Simulation summary

Compound	Space group	System	experiment	Theory	Remark	Result
antifluorite lithium selenide(1 1 1) surface	-	d_slab = 6.9 Å	-	PBE0@PBE	-	electron affinity 0.94 eV
Ag₂Sc(0 0 1) surface	I4/mmm, #139	d_slab = 13.5 Å	-	DFT (PBEsol)	-	density of states within about 0.2 eV of the Fermi level 0.788 states/eV per atom
akimotoite (MgSiO3)	R-3	Sn substituting for Mg, 1 in 14	-	PBE+D3(BJ)	doubtful: it includes the strain energy of another functional's geometry	substitution energy 6.38 eV
GeSnSSe	R3m	(11-20) surface, 8.0 Å film	-	DFT-LDA	-	theoretical band gap 0.88 eV
PaIr3	P4/mmm	neutral Pa-on-Ir antisite (site 2 of 2), under +2.4% of biaxial strain in the (001) plane, 32-atom cell	-	DFT (PBEsol)	-	density of states within about 0.4 eV of the Fermi level 0.640 states/eV per atom
Cd₂BaSb₂(101̄1) surface	P3̄m1, #164	d_slab = 3.7 Å	-	DFT-LDA	-	electron affinity 3.23 eV
Cu₃Pt₂Co₃	P4̄m2, #115	silver on the platinum site (AgPt) (next to 8 Co and 4 Cu), 25% Ag substitution	-	DFT (PBEsol)	-	lattice constant a 3.658 Å; lattice constant c 7.246 Å; mean distance from the doped site to its 12 nearest neighbours 2.580 Å; change in volume per atom 0.475 %
InGaAsSb	Pmm2, #25	neutral arsenic antisite on the antimony site (AsSb), vs. pure elements, 32 atoms/cell	-	PET-OMAD-S (machine-learned potential)	-	formation energy -0.31 eV
TiZrN₂(101̄0) surface	R3̄m, #166	d_slab = 5.4 Å	-	DFT (PBE)	-	surface energy 2.49 J/m2
ScIn3O6	R3	-	-	DFT (PBEsol)	-	formation energy -2.14 eV/atom
Al₅P₂As₃	Imm2, #44	-	-	HSE06@PBE	-	theoretical band gap 2.08 eV
W2Se3Te	Pmn21	sheet, 1 layer	-	rev-vdW-DF2	-	mean distance to the nearest neighbour 2.574 Å; height between the outermost atoms 3.582 Å; lattice constant a 3.358 Å; lattice constant b 5.803 Å
Cd₂BeMg₂Te₅	R3m, #160	-	-	DFT (PBE)	-	mean electron effective mass 0.13 m_e
Al₂GaB₃N₆	Cm, #8	neutral missing aluminum atom (VAl) (4-fold site), vs. pure elements, 36 atoms/cell	-	PBE+D3(BJ)	-	formation energy 5.61 eV
AlNaGe	P4/nmm, #129	-	-	DFT-LDA	-	density of states within about 0.4 eV of the Fermi level 0.169 states/eV per atom
Ga₃InSe₃S	P3m1, #156	phosphorus on the selenium site (PSe) (site 1 of 3), sublattice concentration 1/12	-	r2SCAN+D4	doubtful: the moment doesn't fit the electron count, so bands are partly filled on this k-mesh	net spin moment of the cell 0.556 μB; largest spin moment on one atom 0.085 μB
B4AlNSb4	Cm	neutral Al-on-B antisite (site 3 of 4), 30-atom cell, from the pure elements	-	revTPSS	doubtful: it includes the strain energy of another functional's geometry	formation energy 1.11 eV
face-centered cubic silver(1 1 1) surface	-	d_slab = 4.8 Å	Ag (Fm-3m): mean surface energy = 1.14 J/m² (crystal-vapor)	DFT (PBEsol)	doubtful: it includes the strain energy of another functional's geometry	surface energy 1.02 J/m2
BaSrTi₂O₆ (BST50)	Fm3̄m, #225	-	Ba0.5Sr0.5TiO3 (alloy, Pm-3m): electronic permittivity = 5.72 (298 K, square of refractive index, film deposited at 40% OMR, refractive index squared), refractive index = 1.97 (film, at 800 nm)	DFT (r2SCAN)	-	mean electronic relative permittivity 5.849; long-wavelength refractive index (mean over directions) 2.418; birefringence (extraordinary less ordinary index) 0.000
BiSbTe3	R3m	sheet, 1 layer	-	PBE+D3	doubtful: it includes the strain energy of another functional's geometry	formation energy -0.09 eV/atom
Al₂CS(112̄0) surface	R3m, #160	d_slab = 6.9 Å	-	DFT (PBE)	-	surface energy 1.17 J/m2
BPC₂(1 1 0) surface	P222₁, #17	d_slab = 11.4 Å	-	HSE06@PBE	-	theoretical band gap 0.79 eV
chalcopyrite silver aluminum selenide(1 1 0) surface	-	d_slab = 6.4 Å	-	DFT (PBE)	-	surface energy 0.31 J/m2
GaCsS₂-mC16(0 0 1) surface	C2/c, #15	d_slab = 11.0 Å	-	DFT (r2SCAN)	-	surface energy 0.44 J/m2